{"formula": "4H-SiC", "sg": "P63mc, #186", "case": "substitutional antimony impurity at the carbon site (SbC), 4H, hex. C site, net charge +1, 1E+20 defects/cc, excl. free-carrier scattering", "xc": "PBEsol (partly with r2SCAN force constants) + T-matrix and Boltzmann transport", "remark": "the same calculation in r2SCAN missed its lab check on dopants that give free carriers; the defect's scattering is probably a little low; from a small supercell, whose images affect the defect strongly", "300 K lattice thermal conductivity k_⊥c [W/(m·K)]": 142, "lattice thermal conductivity along the c axis at 300 K [W/(m·K)]": 128}